r2SCAN+rVV10 gives a C atom (bonded to 3 H and Hf, and to 2 Mo of the surface) of intact adsorbed HfCp2Me2 on O-covered Mo(110) (0.50 ML, threefold sites, 2×1) (adsorbate coverage of 0.89 per nm²) (remark: at best metastable, as a reacted form is lower) a d_min(C–H) of 1.09 Å, a longest C–H bond length of 1.11 Å, a r(C-Hf) of 2.39 Å, a closest C–Mo contact distance to the surface of 2.33 Å, a d_max(C–Mo_surf) of 2.57 Å and a z coordinate relative to the highest non-hydrogen atom of the slab without adsorbate of 1.0 Å.
r2SCAN+rVV10 predicts that a C atom (in C5H9N2, which has no bond to the surface; bonded to 3 H and N; one of 2 alike) of reacted 1,3-dimethylimidazol-2-ylidene (turned into C5H9N2 (with H from the slab, with no bond to the surface)) on Si0.5Ge0.5(100)-(2×1):H with one H per dimer atom (adsorbate coverage of 0.82 per nm²) (remark: one random arrangement of the alloy; other products may be lower) has a d_min(C–H) of 1.09 Å, a longest C–H bond length of 1.10 Å, a r(C-N) of 1.44 Å and a z coordinate relative to the highest non-hydrogen atom of the slab without adsorbate of 2.2 Å.
r2SCAN+rVV10 predicts that a C atom (bonded to 3 H and C; one of 3 alike) of intact adsorbed GaEt3 on clean (100) surface of TiN (adsorbate coverage of 0.86 per nm²) has a d_min(C–H) of 1.09 Å, a longest C–H bond length of 1.10 Å, a C–C bond length of 1.53 Å and a z coordinate relative to the highest non-hydrogen atom of the slab without adsorbate of 3.2 Å.
r2SCAN+rVV10 predicts that a C atom (bonded to 3 H and N; one of 4 alike) of intact adsorbed Hf(NEtMe)4 on clean (-111)-oriented monoclinic ZrO2 surface (adsorbate coverage of 0.75 per nm²) has a d_min(C–H) of 1.09 Å, a longest C–H bond length of 1.10 Å, a r(C-N) of 1.46 Å and a z coordinate relative to the highest non-hydrogen atom of the slab without adsorbate of 1.7 Å.